Simulation summary

HSE06 + Boltzmann transport with a constant relaxation time predicts that tetragonal BaNi2P4 (crystal structure from r2SCAN) (remark: the same calculation in r2SCAN missed its lab check on Hall coefficients for a constant mean free path) has an ordinary RH (B ∥ a, B → 0, 295 K) of 3.56 ×10⁻¹⁰ m³/C, an ordinary Hall resistivity per unit field ρH/B at 295 K for weak B along c (negative for electron-like conduction) of 4.36 ×10⁻¹⁰ m³/C and an ordinary RH at 295 K (low-field limit, directional average, negative if electron-like) of 3.83 ×10⁻¹⁰ m³/C.
HSE06 + Boltzmann transport with a constant relaxation time predicts that BaGa2H2 (space group P-3m1) (r2SCAN structure) (remark: the same calculation in r2SCAN missed its lab check on Hall coefficients for a constant mean free path; its Fermi surface is small, so slight doping could change this greatly; the mean Hall coefficient's sign depends on the scattering that is assumed) has an ordinary RH (B ∥ a, B → 0, 295 K) of -89.0 ×10⁻¹⁰ m³/C, an ordinary Hall resistivity per unit field ρH/B at 295 K for weak B along c (negative for electron-like conduction) of 772 ×10⁻¹⁰ m³/C and an ordinary RH at 295 K (low-field limit, directional average, negative if electron-like) of 198 ×10⁻¹⁰ m³/C.
r2SCAN + Boltzmann transport with a constant relaxation time gives LaPd5 (space group P6/mmm) (r2SCAN structure) (remark: this method missed its lab check on Hall coefficients for a constant mean free path) an ordinary RH (B ∥ a, B → 0, 295 K) of 1.23 ×10⁻¹⁰ m³/C, an ordinary Hall resistivity per unit field ρH/B at 295 K for weak B along c (negative for electron-like conduction) of 1.68 ×10⁻¹⁰ m³/C and an ordinary RH at 295 K (low-field limit, directional average, negative if electron-like) of 1.38 ×10⁻¹⁰ m³/C.
LAK + Boltzmann transport with a constant relaxation time predicts that ε-Cu3Sn (space group Pmmn) (r2SCAN-relaxed structure, a < c < b) (remark: the same calculation in r2SCAN missed its lab check on Hall coefficients for a constant mean free path) has an ordinary RH (B ∥ a, B → 0, 295 K) of 0.080 ×10⁻¹⁰ m³/C, an ordinary Hall coefficient R0 at 295 K in a weak field parallel to b (negative for electron-like carriers) of 0.549 ×10⁻¹⁰ m³/C, an ordinary Hall resistivity per unit field ρH/B at 295 K for weak B along c (negative for electron-like conduction) of 1.22 ×10⁻¹⁰ m³/C and an ordinary RH at 295 K (low-field limit, directional average, negative if electron-like) of 0.616 ×10⁻¹⁰ m³/C.
LAK + Boltzmann transport with a constant mean free path predicts that SrCu2Sn2 (space group C2/m) (r2SCAN structure, axes b < c < a) (remark: the same calculation in r2SCAN missed its lab check) has an ordinary RH at 295 K (low-field limit, directional average, negative if electron-like) of 2.26 ×10⁻¹⁰ m³/C.
HSE06 + Boltzmann transport with a constant relaxation time predicts that Cu2S2Tl (space group I4/mmm) (crystal structure from r2SCAN) (remark: the same calculation in r2SCAN missed its lab check on Hall coefficients for a constant mean free path; so anisotropic that a polycrystal's value can lie far from the mean) has an ordinary RH (B ∥ a, B → 0, 295 K) of 2.43 ×10⁻¹⁰ m³/C, an ordinary Hall resistivity per unit field ρH/B at 295 K for weak B along c (negative for electron-like conduction) of 2.43 ×10⁻¹⁰ m³/C and an ordinary RH at 295 K (low-field limit, directional average, negative if electron-like) of 2.43 ×10⁻¹⁰ m³/C.
LAK + Boltzmann transport with a constant relaxation time predicts that MgPPt5 (space group P4/mmm) (crystal structure from r2SCAN) (remark: the same calculation in r2SCAN missed its lab check on Hall coefficients for a constant mean free path) has an ordinary RH (B ∥ a, B → 0, 295 K) of 4.71 ×10⁻¹⁰ m³/C, an ordinary Hall resistivity per unit field ρH/B at 295 K for weak B along c (negative for electron-like conduction) of 0.735 ×10⁻¹⁰ m³/C and an ordinary RH at 295 K (low-field limit, directional average, negative if electron-like) of 3.39 ×10⁻¹⁰ m³/C.
r2SCAN + Boltzmann transport with electron-phonon scattering predicts that BaPb (space group Cmcm) (lattice parameters ordered b > a > c) (remark: this method missed its lab check on Hall coefficients for a constant mean free path; so anisotropic that a polycrystal's value can lie far from the mean) has an ordinary RH (B ∥ a, B → 0, 295 K) of -41.4 ×10⁻¹⁰ m³/C, an ordinary Hall coefficient R0 at 295 K in a weak field parallel to b (negative for electron-like carriers) of -6.54 ×10⁻¹⁰ m³/C, an ordinary Hall resistivity per unit field ρH/B at 295 K for weak B along c (negative for electron-like conduction) of -37.7 ×10⁻¹⁰ m³/C, an ordinary RH at 295 K (low-field limit, directional average, negative if electron-like) of -28.6 ×10⁻¹⁰ m³/C and a Hall mobility μH limited by electron-phonon scattering (T = 295 K, from orientationally averaged quantities) of 58 cm²/(V s).
r2SCAN + Boltzmann transport with a constant mean free path predicts that rocksalt lutetium monobismuthide (space group Fm-3m) (crystal structure from r2SCAN) (remark: this method missed its lab check; without dispersion, so weakly bound layers or chains may lie too far apart; the mean Hall coefficient's sign depends on the scattering that is assumed; the bands' parts of the mean Hall coefficient nearly cancel, so unequal scattering could change even its sign) has an ordinary RH at 295 K (low-field limit, negative if electron-like) of -10.4 ×10⁻¹⁰ m³/C.
r2SCAN + spin-orbit coupling + Boltzmann transport with a constant relaxation time predicts that MoNiP (space group P-62m) (r2SCAN structure) (remark: the same calculation in r2SCAN missed its lab check on Hall coefficients for a constant mean free path) has an ordinary RH (B ∥ a, B → 0, 295 K) of -10.3 ×10⁻¹⁰ m³/C, an ordinary Hall resistivity per unit field ρH/B at 295 K for weak B along c (negative for electron-like conduction) of -10.3 ×10⁻¹⁰ m³/C and an ordinary RH at 295 K (low-field limit, directional average, negative if electron-like) of -10.3 ×10⁻¹⁰ m³/C.
PBEsol + Boltzmann transport with electron-phonon scattering gives Heusler Cu2InSc (remark: the same calculation in r2SCAN missed its lab check on Hall coefficients for a constant mean free path; may not be converged) an ordinary RH at 295 K (low-field limit, negative if electron-like) of 0.416 ×10⁻¹⁰ m³/C and a 295 K carrier Hall mobility (phonon scattering only) of 3.0 cm²/(V s).
r2SCAN + Boltzmann transport with a constant relaxation time predicts that Sr2N (space group R-3m) (r2SCAN structure) (remark: this method missed its lab check on Hall coefficients for a constant mean free path; without dispersion, so weakly bound layers or chains may lie too far apart; so anisotropic that a polycrystal's value can lie far from the mean) has an ordinary RH (B ∥ a, B → 0, 295 K) of -8.41 ×10⁻¹⁰ m³/C, an ordinary Hall resistivity per unit field ρH/B at 295 K for weak B along c (negative for electron-like conduction) of -5.87 ×10⁻¹⁰ m³/C and an ordinary RH at 295 K (low-field limit, directional average, negative if electron-like) of -7.56 ×10⁻¹⁰ m³/C.